Computed values

Crystal; Case; Method; Electron affinity (EA) [eV]
GaN; (10-10) film, about 8 Å thick; HSE06@PBE; 3.67